Compound, Symmetry, Case, Method, Remark, Result
cristobalite-type BPO₄, I4̄, "biaxial ε_∥ = -3%, (001) plane", GW (G₀W₀@LDA), -, calculated E_gap 10.43 eV
La4O3Te3, P2/m, -, PBEsol, -, cell volume per atom 24.9 Å3/atom
GeSi₃C₃Sn, Pm, +1.5% [001] uniaxial strain, PET-OMat-S (machine-learned potential), -, E_strained − E_unstrained 2.696 meV atom⁻¹; uniaxial normal stress (compression negative) 3.949 GPa
InGaAl2O6, Cm, "+1.5% uniaxial strain along [001], other dimensions held", PET-OMat-S (machine-learned potential), doubtful: it relaxed to a cell whose proportions differ from the given one's by over 8%, E_strained − E_unstrained 2.303 meV atom⁻¹; uniaxial normal stress (compression negative) 4.414 GPa
In5ScN6, P31m, on the lattice of In5AlN6, PET-OMat-S (machine-learned potential), -, compression modulus 152 GPa
Al₄NPAs₂, R3m, -, r2SCAN, -, lattice parameter a 3.761 angstrom; lattice parameter c 37.04 angstrom; D_calc 3.325 g/cm^3; mean nearest-neighbour (NN) spacing 2.220 angstrom
P₂O₃, Pccn, -, HSE03, -, calculated E_gap 2.96 eV
HgNaSb, P6₃/mmc, -, PBE, -, compression modulus 23 GPa